crystal, symmetry, system, theory, remark, energy of formation [eV]
Ge5C, P-3m1, "neutral C interstitial, 36-atom cell, Ge-rich", SevenNet-l3i5 (machine-learned potential), doubtful: it relaxed to a cell whose proportions differ from the given one's by over 8%, -0.81
Hf₃GeO₈, P2/m, "neutral Hf vacancy (site 1 of 2), 24-atom simulation cell, with respect to the elemental phases", MACE-MPA-0+D3(BJ) (machine-learned potential), -, 16.52
Nb₆Si₅, C2/c, "neutral Si vacancy (next to 8 Nb and 2 Si), 44-atom supercell, Si-rich conditions", r²SCAN+rVV10, -, 2.90
ordered Si₀.₅Ge₀.₂₅Sn₀.₂₅, I2₁2₁2₁, "neutral antisite Ge on the Si sublattice (next to 2 Ge and 2 Si), 32-atom simulation cell, with respect to the elemental phases", r²SCAN-L, doubtful: it includes the strain energy of another functional's geometry, -0.05
Nb2RhS6, -, "neutral Rh vacancy in a sheet, 45-atom cell, from the pure elements", r2SCAN meta-GGA, -, 3.17
Zr₂Ni₃Sn₂, R3m, "neutral antisite Sn on the Zr sublattice (13-fold site), 28-atom simulation cell, with respect to the elemental phases", r2SCAN meta-GGA, -, 2.51
Na₂LiIrCl₆, R3, "neutral Na self-interstitial, 40-atom simulation cell, with respect to the elemental phases", DFT (PBEsol), -, -0.61
KNiIrCl₆, P312, "neutral Cl self-interstitial, 27-atom simulation cell, with respect to the elemental phases", r2SCAN meta-GGA, -, 0.82
Rb₂LiTiCl₆, P3̄m1, "neutral Rb self-interstitial, 30-atom simulation cell, with respect to the elemental phases", DFT (PBEsol), -, 0.06
Mo₃Cr₂N₅, P6̄m2, "neutral N vacancy (next to 6 Cr), 40-atom simulation cell, with respect to the elemental phases", HSE06 hybrid DFT, doubtful: it includes the strain energy of another functional's geometry, -0.43
NaBiZr2O6, C2/m, "neutral Na interstitial, 30-atom cell, from the pure elements", DFT (PBEsol), -, 0.17
InGa7P5As3, Pm, "neutral O interstitial, 32-atom cell, from the pure elements", r2SCAN meta-GGA, -, -1.09
ScSe, P6₃/mmc, "neutral Se vacancy (site 2 of 2), 32-atom supercell, Sc-rich conditions", SevenNet-0 (machine-learned potential), -, 0.75
K₅PdO₂Br, P4/mmm, "neutral antisite Br on the Pd sublattice, 36-atom simulation cell, with respect to the elemental phases", DFT-LDA, doubtful: it includes the strain energy of another functional's geometry, -1.30
CaCuAs, I4₁md, "neutral antisite As on the Cu sublattice, 30-atom simulation cell, with respect to the elemental phases", HSE06 hybrid DFT, doubtful: it includes the strain energy of another functional's geometry, 0.73
Y₈GaP₃Se₄, R3̄m, "neutral antisite Se on the P sublattice, 32-atom simulation cell, with respect to the elemental phases", HSE06 hybrid DFT, doubtful: it includes the strain energy of another functional's geometry, -0.22